First-principles data

r2SCAN+D4 run on 9R-BaSiO3, under uniaxial strain of -4.5% in the [1-100] direction, other dimensions fixed (remark: without LO-TO splitting) finished: ω_max(Γ) = 839 cm⁻¹
rVV10 run on Br3 I1 Pd2 Se2 (Pm, No. 6) (remark: without LO-TO splitting) finished: ω_max(Γ) = 226 cm⁻¹
HSE run on Cd1 O1 Sr1 Te1 (P63mc, No. 186) (remark: without LO-TO splitting) finished: ω_max(Γ) = 518 cm⁻¹
r²SCAN run on Al2 Ca2 Cd3 Ga2 Zn1 (C2, No. 5) (remark: without LO-TO splitting) finished: ω_max(Γ) = 264 cm⁻¹
HSE run on La3RuZn2 (P4/mmm), -2.4% biaxial strain in the (001) plane, other dimensions held (remark: without LO-TO splitting) finished: ω_max(Γ) = 145 cm⁻¹
LDA run on Mo1 Ru3 Si2 (P4/mmm, No. 123) (remark: without LO-TO splitting) finished: ω_max(Γ) = 435 cm⁻¹
r²SCAN run on Zr4NiCu (P4/mmm) (remark: without LO-TO splitting) finished: ω_max(Γ) = 225 cm⁻¹
HSE run on Ga1 Li3 (Fm-3m, No. 225), ε_biax = -3.6% in the (110) plane, all other strains zero (remark: without LO-TO splitting) finished: ω_max(Γ) = 434 cm⁻¹
MACE-MPA-0 (machine-learned potential) run on L21 Co2FeSi, under uniaxial strain of -3.6% in the [001] direction, other dimensions fixed (remark: without LO-TO splitting) finished: ω_max(Γ) = 319 cm⁻¹
GGA-PBEsol run on Cd1 K2 S4 Sn1 (I-42m, No. 121), ε_biax = +1.5% in the (110) plane, all other strains zero (remark: without LO-TO splitting) finished: ω_max(Γ) = 343 cm⁻¹
HSE run on B1 Ca1 Pd3 (P4mm, No. 99) (remark: without LO-TO splitting) finished: ω_max(Γ) = 481 cm⁻¹
r²SCAN run on Cd2Hg2ZnS5 (Cm) (remark: without LO-TO splitting) finished: ω_max(Γ) = 308 cm⁻¹
GGA-PBEsol run on Rh1 Ru3 Sn8 (P422, No. 89) (remark: without LO-TO splitting) finished: ω_max(Γ) = 236 cm⁻¹
r²SCAN run on Sr6SnPbNF (F-43m), on the lattice of Ca6SnPbNF (remark: without LO-TO splitting) finished: ω_max(Γ) = 468 cm⁻¹
r²SCAN run on Au4 Ba1 Sb4 Sr3 (C2/m, No. 12) (remark: without LO-TO splitting) finished: ω_max(Γ) = 161 cm⁻¹
HSE run on SrMn2Sn2 (I4/mmm) (remark: without LO-TO splitting) finished: ω_max(Γ) = 197 cm⁻¹